We ran r²SCAN on a neutral Sb-on-Sn antisite in Mg4SnSb (P4/mmm) (48-atom cell) and found that its mean radial shift ⟨Δr⟩ of the defect's first neighbours (negative if inward) is 0.051 angstrom and its greatest distance moved by any host atom is 0.052 angstrom. We ran r²SCAN on cubic Pt3In8Ga (No. 221) and found that its density of states within about 0.4 eV of the Fermi energy is 0.321 states/eV per atom. We ran r²SCAN on the monoclinic RbNaMgO2 (001) surface (No. 15) (9.3 Å thick film) and found that its E_vac − E_CBM is 1.45 eV. We ran r²SCAN on the orthorhombic CaAuAl2 (001) surface (No. 63) (7.0 Å thick film) and found that its surface energy is 1.32 J/m². We ran LDA on La_Ca in rhombohedral CaTaAs2 (No. 166) (1/7 substitution) (remark: doubtful: it includes the strain energy of another functional's geometry) and found that its energy of substitution is -0.29 eV. When Br_Cl in triclinic NbSe2ICl (No. 2) (1/6 substitution) is calculated with HSE06+D3(BJ), the calculated largest Eg near the Fermi energy is 1.811 eV and the calculated energy gap between occupied and unoccupied states is 1.811 eV. When neutral v_Mg in tetragonal MgY2AlN (No. 123) (simulation box of 30 atoms) is calculated with HSE06, the density of states within about 0.4 eV of the Fermi energy is 0.279 states/eV per atom. We ran r²SCAN on monoclinic MgGaVS3Se (No. 8) and found that its average electron effective mass is 0.75 mₑ. When the tetragonal Pu2Ni2In (100) surface (No. 127) (10.6 Å thick film) is calculated with MACE-MPA-0 (machine-learned potential) (remark: not the ground state), the surface energy is 1.17 J/m². We ran PBEsol on neutral Au_i in tetragonal Au2Ag (No. 141) (supercell size: 24 atoms, chemical potential limit: Au-rich) and found that its formation enthalpy is 4.58 eV. When Hf_Ta in orthorhombic TaIrSi (No. 62) (1/8 substitution) is calculated with optPBE-vdW (remark: doubtful: it includes the strain energy of another functional's geometry), the energy of substitution is -0.92 eV. When monoclinic Ga4BNP4 (No. 8) is calculated with PBEsol, the reciprocal of the direction-averaged inverse hole effective mass is 0.235 mₑ, the polycrystalline shear modulus in the Voigt-Reuss-Hill approximation is 65.62 GPa, the modulus of elasticity (Hill average) is 163.1 GPa, the ν (Hill average) is 0.243 and the vL (polycrystal) is 6.658 km s⁻¹. When C_Zn (site 2 of 2) in 4H-ZnS (1/16 substitution) is calculated with r²SCAN, the unit-cell parameter a is 3.800 angstrom, the unit-cell parameter c is 12.36 angstrom, the average distance from the impurity site to the 4 nearest atoms is 2.207 angstrom and the change in cell volume per atom is -1.330 %. When the (101) surface of Ti2Rh4Ni2B (I4/mmm) (17.7 Å film) is calculated with r²SCAN+rVV10, the calculated Eg is 0.00 eV. We ran BEEF-vdW on neutral Co_Sn in tetragonal La5CoSn (No. 123) (simulation box of 28 atoms) and found that its density of states within about 0.4 eV of the Fermi energy is 1.378 states/eV per atom. When ZrFeCo2 (C2/m) is calculated with BEEF-vdW, the density of states within about 0.4 eV of the Fermi energy is 1.092 states/eV per atom, the spin polarization ratio near the Fermi energy is -41.35 % and the highest spin magnetic moment among all atomic sites is 2.351 Bohr magnetons. When Zn_Pd (site 4 of 4) in trigonal RhPt4Pd7 (No. 164) (14.3% Zn-doped) is calculated with LDA, the density of states within about 0.4 eV of the Fermi energy is 1.407 states/eV per atom. When orthorhombic Bi3Sb5O4S8 (No. 44) is calculated with EV93 (remark: doubtful: the gap is so narrow that the bands may be inverted), the average electron effective mass is 0.22 mₑ. We ran PET-MAD-S 1.6 (machine-learned potential) on the hexagonal HfRh3Ge2 (10-10) surface (No. 194) (7.3 Å thick film) and found that its surface energy is 1.92 J/m². When monoclinic Sc6InGaAl4N12 (No. 8) is calculated with MACE-MPA-0 (machine-learned potential), the bulk modulus B0 is 151 GPa. We ran PBEsol on Ge_Ti in delta′-Ti2N (1/20 substitution) and found that its density of states within about 0.4 eV of the Fermi energy is 0.549 states/eV per atom. We ran r²SCAN on the tetragonal TaW4Mo4 (100) surface (No. 139) (4.7 Å thick film) and found that its density of states within about 0.2 eV of the Fermi energy is 1.784 states/eV per atom. We ran r²SCAN on S_Cl in tetragonal Cs2AgAuCl2Br4 (No. 139) (1/8 substitution) and found that its unit-cell parameter a is 7.665 angstrom, its unit-cell parameter c is 11.27 angstrom, its mean shortest interatomic distance from the doping site is 2.303 angstrom and its change in cell volume per atom is -0.110 %. When the (010) surface of Cd3Se2Te (Imm2) (19.8 Å film) is calculated with EV93, the E_vac − E_CBM is 3.78 eV. When the hexagonal KYO2 (11-20) surface (No. 194) (6.9 Å thick film) is calculated with LDA, the E_vac − E_CBM is 1.32 eV. When the tetragonal CoPtCu (110) surface (No. 99) (5.7 Å thick film) is calculated with r²SCAN+rVV10, the work function Φ is 5.09 eV. We ran MACE-MPA-0 (machine-learned potential) on the hexagonal Sc3PtGa2Al3 (10-10) surface (No. 189) (17.3 Å thick film) and found that its surface energy is 1.43 J/m². We ran HSE12 on a (11-20) surface slab of Li2TlAsI6 (around 11 Å in thickness, indices relative to the ordered structure's axes, outermost I exchanged for Br) (remark: doubtful: a label or description may not fit the structure that was computed) and found that its IP is 6.70 eV. We ran HSE12s on the (11-20) surface of ScZrN2 (R-3m) (8.0 Å film) and found that its work function Φ is 2.25 eV. When neutral v_Sn in a sheet of SnZnTe2 (supercell size: 36 atoms, reference: pure elements) is calculated with r²SCAN, the formation enthalpy is 1.66 eV. We ran r²SCAN on tetragonal ordered W0.5Mo0.5GeSi (No. 123) and found that its unit-cell parameter a is 3.263 angstrom and its unit-cell parameter c is 8.004 angstrom. We ran LDA on the tetragonal HgS (100) surface (No. 136) (14.3 Å thick film) and found that its IP is 5.68 eV. Experiment gives HgS (phase not stated) an ionisation energy of 5.9 eV (photoelectric threshold).